[rev-vdW-DF2] Hf3SnS5Se3 (space group P3m1, no. 156): cell volume per atom = 23.5 Å^3/atom
[LDA+U] Mg2ZnSe2Te (space group I-4m2): cell volume per atom = 26.1 Å^3/atom
[rev-vdW-DF2] Hf2NbTe6 (space group C2/m, no. 12): cell volume per atom = 29.4 Å^3/atom
[HISS+SOC] NbW7 (space group P4/mmm), at 4 GPa: cell volume per atom = 15.8 Å^3/atom